{"formula": "27R-SiC", "case": "+1% uniaxial deformation along [0001]", "xc": "EV93", "calculated band gap [eV]": 2.18, "experimental value": "unstrained SiC (6H, P63mc): band gap 3.05 eV (298 K)"}
{"formula": "calcium palladium silicide Ca2PdSi", "sg": "Amm2", "xc": "OFR2", "volume [Å³/atom]": 24.2}
{"formula": "lithium lead nitride LiPbN", "sg": "P63mc", "xc": "SevenNet-l3i5 (machine-learned potential)", "formation energy [eV/atom]": 0.01}
{"formula": "In2SeBr4", "sg": "I4/mmm", "xc": "DFT (PBEsol)", "remark": "without LO-TO splitting", "highest zone-center phonon [cm-1]": 172}
{"formula": "Ti2PSe2", "sg": "C2/m", "xc": "vdW-DF3-opt1", "volume [Å³/atom]": 18.6}
{"formula": "Eu2Pd3", "sg": "Immm", "xc": "HISS", "volume [Å³/atom]": 23.1}
{"formula": "HfZr4Au intermetallic", "sg": "P4/mmm", "xc": "DFT (r2SCAN)", "remark": "without LO-TO splitting", "highest zone-center phonon [cm-1]": 186}
{"formula": "CrTiCN", "sg": "R3m", "case": "at 7.5 GPa", "xc": "rSCAN", "volume [Å³/atom]": 9.2}
{"formula": "MgZnS2", "sg": "I-42d", "case": "+1% uniaxial strain along [110]", "xc": "PET-OMat-S (machine-learned potential)", "remark": "without LO-TO splitting", "highest zone-center phonon [cm-1]": 336}
{"formula": "MgCd2HgTe4", "sg": "Pm", "xc": "BEEF-vdW", "remark": "without LO-TO splitting", "highest zone-center phonon [cm-1]": 234}
{"formula": "GaIn3As2P2", "sg": "Pmm2", "xc": "DFT (r2SCAN)", "volume [Å³/atom]": 25.6}
{"formula": "RuRh4Ga5 intermetallic", "sg": "P4/mmm", "case": "with the lattice vectors of RuRh4Al5", "xc": "DFT (r2SCAN)", "density of states within about 0.2 eV of the Fermi level [states/eV per atom]": 0.260}